Simulation summary

BeSb2F12 (space group P1) | r²SCAN+rVV10 | Sb 5s electron count per atom (filled states) 0.6 | barycentre of the filled part of the Sb 5s band referenced to the valence band edge E_v -7.04 eV | Sb 5p electron count per atom (filled states) 0.8 | barycentre of the filled part of the Sb 5p band referenced to the valence band edge E_v -3.66 eV | F 2p electron count per atom (filled states) 5.6 | barycentre of the filled part of the F 2p band referenced to the valence band edge E_v -1.74 eV
orthorhombic Al₃Ir₂NiTiZr₂ (space group Amm2) | r2SCAN meta-GGA | Ir 5d electron count per atom (filled states) 8.0 | DOS-weighted average of E − E_F over occupied Ir 5d states -3.33 eV | Al 3p electron count per atom (filled states) 2.4 | DOS-weighted average of E − E_F over occupied Al 3p states -3.16 eV
monoclinic PaY₂Cs₃Se₆ (space group C2/m) | r²SCAN+rVV10 | Cs 5p electron count per atom (filled states) 6.0 | DOS-weighted average of E − E_F over occupied Cs 5p states -10.60 eV | Y 4d electron count per atom (filled states) 1.8 | Pa 6d electron count per atom (filled states) 2.4 | Pa 5f electron count per atom (filled states) 1.9 | DOS-weighted average of E − E_F over occupied Pa 5f states -1.44 eV
cubic CoMnSb (space group Fm3̄m) | r2SCAN meta-GGA | Mn 3d electron count per atom (filled states) 5.6 | DOS-weighted average of E − E_F over occupied Mn 3d states -3.06 eV | Co 3d electron count per atom (filled states) 8.1 | DOS-weighted average of E − E_F over occupied Co 3d states -2.03 eV | Sb 5s electron count per atom (filled states) 1.7 | DOS-weighted average of E − E_F over occupied Sb 5s states -10.36 eV
triclinic C₂₀H₂₈Cd₃N₂O₂₀ (space group P1̄) | r²SCAN+rVV10 | N 2p electron count per atom (filled states) 3.7 | barycentre of the filled part of the N 2p band referenced to the valence band edge E_v -5.32 eV | H 1s electron count per atom (filled states) 0.5 | barycentre of the filled part of the H 1s band referenced to the valence band edge E_v -6.54 eV | Cd 4d electron count per atom (filled states) 10 | barycentre of the filled part of the Cd 4d band referenced to the valence band edge E_v -6.50 eV
hexagonal Al₃AuRhNiHf₃ (space group P6̄) | r2SCAN meta-GGA | Au 5d electron count per atom (filled states) 9.4 | DOS-weighted average of E − E_F over occupied Au 5d states -5.93 eV | Al 3p electron count per atom (filled states) 2.5 | DOS-weighted average of E − E_F over occupied Al 3p states -3.35 eV
Gd2O2Te (space group I4/mmm) | r2SCAN meta-GGA | Gd 5d electron count per atom (filled states) 1.4 | barycentre of the filled part of the Gd 5d band referenced to the valence band edge E_v -3.90 eV | Gd 4f electron count per atom (filled states) 7.1 | barycentre of the filled part of the Gd 4f band referenced to the valence band edge E_v -4.50 eV | O 2p electron count per atom (filled states) 4.8 | barycentre of the filled part of the O 2p band referenced to the valence band edge E_v -3.93 eV
rhombohedral SnPbLi₂Cl₆ (space group R3) | r²SCAN+rVV10 | Cl 3p electron count per atom (filled states) 5.6 | barycentre of the filled part of the Cl 3p band referenced to the valence band edge E_v -2.18 eV
triclinic C₁₅H₁₅Br₂Cu₂N₃O₃ (space group P1̄) | r²SCAN+rVV10 | N 2p electron count per atom (filled states) 3.5 | barycentre of the filled part of the N 2p band referenced to the valence band edge E_v -5.58 eV | H 1s electron count per atom (filled states) 0.6 | barycentre of the filled part of the H 1s band referenced to the valence band edge E_v -6.65 eV | Cu 3d electron count per atom (filled states) 9.7 | barycentre of the filled part of the Cu 3d band referenced to the valence band edge E_v -1.05 eV
orthorhombic NaSi₂N₃ (space group Cmc2₁) | r2SCAN meta-GGA | Si 3p electron count per atom (filled states) 1.2 | barycentre of the filled part of the Si 3p band referenced to the valence band edge E_v -5.07 eV | N 2p electron count per atom (filled states) 4.6 | barycentre of the filled part of the N 2p band referenced to the valence band edge E_v -3.45 eV
tetragonal Zn₃Cu₂V (space group P4/mmm) | r2SCAN meta-GGA | V 3d electron count per atom (filled states) 4.2 | DOS-weighted average of E − E_F over occupied V 3d states -1.55 eV | Cu 3d electron count per atom (filled states) 9.8 | DOS-weighted average of E − E_F over occupied Cu 3d states -3.38 eV | Zn 3d electron count per atom (filled states) 10 | DOS-weighted average of E − E_F over occupied Zn 3d states -7.66 eV
trigonal AgNa₂Cs₃F₉ (space group P3̄m1) | r2SCAN meta-GGA | Cs 5p electron count per atom (filled states) 5.9 | DOS-weighted average of E − E_F over occupied Cs 5p states -4.93 eV | Ag 4d electron count per atom (filled states) 8.7 | DOS-weighted average of E − E_F over occupied Ag 4d states -4.92 eV | F 2p electron count per atom (filled states) 5.7 | DOS-weighted average of E − E_F over occupied F 2p states -1.92 eV
Sr2Pd4InSi3 (space group P-4m2) | r2SCAN meta-GGA | Pd 4d electron count per atom (filled states) 9.3 | DOS-weighted average of E − E_F over occupied Pd 4d states -3.65 eV | In 5s electron count per atom (filled states) 1.3 | DOS-weighted average of E − E_F over occupied In 5s states -5.78 eV | In 5p electron count per atom (filled states) 2.2 | DOS-weighted average of E − E_F over occupied In 5p states -3.12 eV
Ni3PdCu (space group C2/m) | r2SCAN meta-GGA | Ni 3d electron count per atom (filled states) 8.8 | DOS-weighted average of E − E_F over occupied Ni 3d states -2.09 eV | Pd 4d electron count per atom (filled states) 9.4 | DOS-weighted average of E − E_F over occupied Pd 4d states -3.41 eV | Cu 3d electron count per atom (filled states) 9.8 | DOS-weighted average of E − E_F over occupied Cu 3d states -2.73 eV
Sn3O(PO4)3 (space group P21/m) | r2SCAN meta-GGA | Sn 5s electron count per atom (filled states) 0.8 | DOS-weighted average of E − E_F over occupied Sn 5s states -8.65 eV | Sn 5p electron count per atom (filled states) 0.9 | DOS-weighted average of E − E_F over occupied Sn 5p states -7.67 eV | P 3p electron count per atom (filled states) 1.0 | DOS-weighted average of E − E_F over occupied P 3p states -7.96 eV
rhombohedral In₄Ag₂PdLa (space group R3̄m) | r2SCAN meta-GGA | Ag 4d electron count per atom (filled states) 9.7 | DOS-weighted average of E − E_F over occupied Ag 4d states -5.31 eV | In 5s electron count per atom (filled states) 1.2 | DOS-weighted average of E − E_F over occupied In 5s states -5.80 eV | In 5p electron count per atom (filled states) 2.2 | DOS-weighted average of E − E_F over occupied In 5p states -2.98 eV
trigonal VBrCl (space group P3m1) | r²SCAN+U+rVV10 | V 3d electron count per atom (filled states) 3.7 | barycentre of the filled part of the V 3d band referenced to the valence band edge E_v -0.94 eV | Br 4p electron count per atom (filled states) 5.4 | barycentre of the filled part of the Br 4p band referenced to the valence band edge E_v -3.29 eV | Cl 3p electron count per atom (filled states) 5.5 | barycentre of the filled part of the Cl 3p band referenced to the valence band edge E_v -4.03 eV
C6H2Cl3NO2 (space group P-1) | r²SCAN+rVV10 | C 2p electron count per atom (filled states) 2.6 | barycentre of the filled part of the C 2p band referenced to the valence band edge E_v -4.98 eV | H 1s electron count per atom (filled states) 0.7 | barycentre of the filled part of the H 1s band referenced to the valence band edge E_v -5.80 eV | O 2p electron count per atom (filled states) 4.4 | barycentre of the filled part of the O 2p band referenced to the valence band edge E_v -3.18 eV
hexagonal Ga₂CoTi₆ (space group P6̄2m) | r2SCAN meta-GGA | Ti 3d electron count per atom (filled states) 2.9 | DOS-weighted average of E − E_F over occupied Ti 3d states -1.26 eV | Co 3d electron count per atom (filled states) 7.9 | DOS-weighted average of E − E_F over occupied Co 3d states -2.28 eV | Ga 4s electron count per atom (filled states) 1.2 | DOS-weighted average of E − E_F over occupied Ga 4s states -6.45 eV
monoclinic Mo₃Np₂Si₄ (space group P2₁/c) | r2SCAN meta-GGA | Si 3p electron count per atom (filled states) 2.6 | DOS-weighted average of E − E_F over occupied Si 3p states -3.43 eV
monoclinic MnBi₂Na₃S₆ (space group C2/m) | r2SCAN meta-GGA | Bi 6s electron count per atom (filled states) 2.0 | barycentre of the filled part of the Bi 6s band referenced to the valence band edge E_v -9.99 eV | Bi 6p electron count per atom (filled states) 2.1 | Mn 3d electron count per atom (filled states) 5.2 | barycentre of the filled part of the Mn 3d band referenced to the valence band edge E_v -3.23 eV | S 3p electron count per atom (filled states) 4.9
BaAg3Sb2 (space group P-3m1) | r²SCAN+rVV10 | Ba 5p electron count per atom (filled states) 6.0 | DOS-weighted average of E − E_F over occupied Ba 5p states -13.47 eV | Ag 4d electron count per atom (filled states) 9.8 | DOS-weighted average of E − E_F over occupied Ag 4d states -4.67 eV | Sb 5s electron count per atom (filled states) 1.8 | DOS-weighted average of E − E_F over occupied Sb 5s states -9.16 eV
monoclinic Pt₂Rh₆Ta (space group C2/m) | r2SCAN meta-GGA | Ta 5d electron count per atom (filled states) 3.7 | DOS-weighted average of E − E_F over occupied Ta 5d states -3.35 eV | Rh 4d electron count per atom (filled states) 8.2 | DOS-weighted average of E − E_F over occupied Rh 4d states -2.85 eV | Pt 5d electron count per atom (filled states) 8.8 | DOS-weighted average of E − E_F over occupied Pt 5d states -3.97 eV
orthorhombic TaTiB₄ (space group Immm) | r2SCAN meta-GGA | Ti 3d electron count per atom (filled states) 2.9 | DOS-weighted average of E − E_F over occupied Ti 3d states -3.66 eV | Ta 5d electron count per atom (filled states) 3.9 | DOS-weighted average of E − E_F over occupied Ta 5d states -4.93 eV | B 2p electron count per atom (filled states) 2.5 | DOS-weighted average of E − E_F over occupied B 2p states -6.22 eV
monoclinic SnAl₂Ni₈ (space group C2/m) | r2SCAN meta-GGA | Ni 3d electron count per atom (filled states) 8.9 | DOS-weighted average of E − E_F over occupied Ni 3d states -1.90 eV | Al 3p electron count per atom (filled states) 2.5 | DOS-weighted average of E − E_F over occupied Al 3p states -4.27 eV | Sn 5s electron count per atom (filled states) 1.4 | DOS-weighted average of E − E_F over occupied Sn 5s states -8.82 eV
YScPd2Al4 (space group Amm2) | r2SCAN meta-GGA | Al 3p electron count per atom (filled states) 2.3 | DOS-weighted average of E − E_F over occupied Al 3p states -2.85 eV
tetragonal AgLa₂Sb (space group P4/mmm) | r²SCAN+rVV10 | La 5d electron count per atom (filled states) 2.2 | DOS-weighted average of E − E_F over occupied La 5d states -2.09 eV | La 4f electron count per atom (filled states) 0.2 | DOS-weighted average of E − E_F over occupied La 4f states -1.62 eV | Ag 4d electron count per atom (filled states) 9.8 | DOS-weighted average of E − E_F over occupied Ag 4d states -5.02 eV
Ho2Cu(SO4)2(TeO3)2 (space group P-1) | r²SCAN+U | Te 5p electron count per atom (filled states) 1.9 | barycentre of the filled part of the Te 5p band referenced to the valence band edge E_v -3.97 eV | S 3p electron count per atom (filled states) 1.2 | barycentre of the filled part of the S 3p band referenced to the valence band edge E_v -6.56 eV | O 2p electron count per atom (filled states) 4.9 | barycentre of the filled part of the O 2p band referenced to the valence band edge E_v -2.91 eV
tetragonal GaCrMo (space group I4mm) | r2SCAN meta-GGA | Ga 4p electron count per atom (filled states) 2.3 | DOS-weighted average of E − E_F over occupied Ga 4p states -3.57 eV
tetragonal ZnMnSc₂C (space group P4/mmm) | r2SCAN meta-GGA | C 2p electron count per atom (filled states) 3.6 | DOS-weighted average of E − E_F over occupied C 2p states -3.24 eV
orthorhombic InNi₂La₂ (space group Cmmm) | r2SCAN meta-GGA | In 5s electron count per atom (filled states) 1.2 | DOS-weighted average of E − E_F over occupied In 5s states -5.39 eV | In 5p electron count per atom (filled states) 2.0 | DOS-weighted average of E − E_F over occupied In 5p states -1.63 eV
cubic Co₆Y₁₂Ge (space group Im3̄) | r2SCAN meta-GGA | Ge 4p electron count per atom (filled states) 3.3 | DOS-weighted average of E − E_F over occupied Ge 4p states -1.98 eV